compound  case  method  remark  energy of OH addition to the stoichiometric interface with respect to O2 and H2 at 0 K, uncorrected [eV per OH added]
MFM capacitor at V = 0 (film: Pca21 Hf0.5Zr0.5O2 (001), both electrodes: TaN (111) with Ta termination)  8 cation planes thick, ordered alloy, rock-salt TaN strained to fit the film, abrupt single-domain model, polarization counted from cubic fluorite, with 1/2 O added and 1/2 H added for each outermost cation at its top interface, polarized toward the top interface  PBEsol with a finer k-mesh on r2SCAN+rVV10 geometries  not checked against measurements; an electrode reconstructed; an electrode reconstructed in the reference capacitor; includes any change in the interface's reconstruction  -5.00